Calculated properties

## orthorhombic SnAg2 in Cmcm
DFT-r2SCAN results
computed bandgap: 0.00 eV

## rhombohedral NiTe (nickel monotelluride) in R-3m
r2SCAN+rVV10 results
computed bandgap: 0.00 eV

## CsTlSn2Te4 in I222
DFT-HSE06 results
computed bandgap: 0.57 eV

## K3NaPb4O6 in R3
DFT-r2SCAN results
computed bandgap: 1.91 eV